crystal & case & theory & Sc–O_LG distance (LG: leaving group) [Å] & modulus of the imaginary frequency ωi [1/cm] \\
\hline
third transition state in the aqueous cleavage of the Sc-O bond of Sc(OH)2(H2O)-OSi(OH)3 (a cluster model of a silicate of Sc) by H2O2 (keeping its O-O bond) & 3 further explicit waters, etchant at 1 mol/L, a path on which the metal first binds the new group; at this point: 2 H transfers & B3LYP-D4/C-PCM & 2.211 & 1155 \\